DFT results

At the HISS level, the (100) surface of Nb2TiMoC4 [I-4m2] (11.0 Å film) shows a calculated VBM–CBM gap of 0.00 eV.